formula  system  functional  remark  result
V_O near the a-Al2O3/a-InGaZnO4 interface  site in the amorphous Al2O3 film, 3.2 Å off interface 1, CN = 4 (Al), electron chemical potential at the a-InGaZnO4 VBM, with respect to O2 molecules  DFT-HSE06  one site in one model; not checked against measurements  formation energy for a defect charge of +1 3.20 eV; formation energy for a defect charge of 0 6.65 eV
single gas-phase pair of neutral Ni and Ba atoms  lowest-lying state found, central collision (b = 0), energy in the centre-of-mass frame  scalar-relativistic r2SCAN  not checked against measurements  closest-approach distance at 1000 eV 0.635 Å; closest-approach distance at 3000 eV 0.4555 Å
CH2CHCCH2(ads) → CH2CCHCH(ads) + H(ads) on the Ru(10-15) surface  -  optB88-vdW//rev-vdW-DF2  not checked against measurements  ΔrE for separately adsorbed species -0.35 eV
β-Si3N4(0001) with 6.0 OH and 6.0 NH per nm²  reaction O-H* + MoO2Br2 → O-MoOBr2(OH)*, 1.50 nm² cell  r2SCAN+rVV10  this method missed its lab check on barriers; a lower path may exist; the slab has a lower form  activation energy Ea referenced to the adsorbed state 1.39 eV; ETS relative to the separated reactants 0.57 eV